monoclinic hafnia, palladium-on-hafnium substitution (Pd_Hf), net spin 0 μB at charge -2 and 1 μB at charge -3 by DFT-HSE06 (remark: such values missed their lab check) -> relaxation energy (charge -2, from the geometry of charge -3) 1.34 eV, Huang Rhys factor (charge -2, from the geometry of charge -3) 26, effective phonon energy (charge -2, along the -2/-3 configuration coordinate) 47 meV, relaxation energy (charge -3, from the geometry of charge -2) 1.31 eV, Huang Rhys factor (charge -3, from the geometry of charge -2) 28, effective phonon energy (charge -3, along the -2/-3 configuration coordinate) 42 meV
β-silicon nitride, antisite nitrogen on the silicon sublattice (N_Si), net spin 1 μB at charge +2 and 0 μB at charge +1 by HISS (remark: a lower electronic state was found; from an extrapolated curve; such values missed their lab check) -> relaxation energy (charge +2, from the geometry of charge +1) 2.48 eV
alpha-quartz silicon dioxide, iron interstitial defect (Feᵢ), net spin 4 μB at charge 0 and 3 μB at charge -1 by DD-r²SCAN (remark: such values missed their lab check) -> relaxation energy (charge 0, from the geometry of charge -1) 1.43 eV, relaxation energy (charge -1, from the geometry of charge 0) 1.15 eV